DFT results

## Y4AgAl3 intermetallic in #123, (110)-oriented surface, slab thickness = 7.5 Å
r2SCAN meta-GGA results
vacuum work function: 3.59 eV

## Ag5Al3 intermetallic in #12, (100)-oriented surface, slab thickness = 13.9 Å
r2SCAN+SOC results
vacuum work function: 4.26 eV

## Ca3Zn2Ge4 (calcium zinc germanide) in #12, (010)-oriented surface, slab thickness = 8.4 Å
r2SCAN meta-GGA results
vacuum work function: 3.42 eV

## Au6Sn3Bi intermetallic in #36, (100)-oriented surface, slab thickness = 9.3 Å
HLE17 results
vacuum work function: 4.78 eV